Simulation summary

With PBEsol, we obtain for InAgSe2 [R-3m] (+0.75% biaxial strain in the (11-20) plane) a lowest Γ-point phonon frequency excluding acoustic modes (imaginary reported as negative) of 45.14 cm⁻¹.
Calculations on NbTiPb2O6 [P4/mmm] with AM05 yield a calculated band gap of 0.00 eV.